Computed values

At the r2SCAN+rVV10 level, a slab model of the antipolar orthorhombic Pbca HfO2 (100) surface (free-standing, 6 cation layers) (bare surfaces, 1 × 2 lateral supercell, indices for lattice parameters 10.0, 5.2 and 5.0 Å) (remark: the same calculation in HSE06 missed its lab check; the k-mesh can miss a band edge) shows a depth of the bulk valence band maximum below the average of the two surface vacuum levels of 7.97 eV.
At the one-shot HSE06 on r2SCAN+rVV10 orbitals and geometries level, a vacuum-separated Hf0.5Zr0.5O2 (110) slab containing 8 cation planes and constructed from the non-centrosymmetric orthorhombic structure (space group Pca2_1) (P ∥ c, alternating Hf/Zr planes, ε_biaxial = -1.5%, clean) (remark: this method missed its lab check; the k-mesh can miss a band edge) shows a depth of the bulk valence band maximum below the average of the two surface vacuum levels of 6.91 eV.
At the one-shot HSE06 on r2SCAN+rVV10 orbitals and geometries level, a free-standing (101) film of 3 cation layers cut from tetragonal (P42/nmc) ZrO2 (indexed on a 3.6 × 3.6 × 5.2 Å cell, bare) (remark: not checked against measurements; the k-mesh can miss a band edge) shows an ionisation energy I (mean of top and bottom faces) of 7.90 eV, an electron affinity averaged over both surfaces of 2.41 eV and a calculated energy gap (counting any surface states) of 5.49 eV.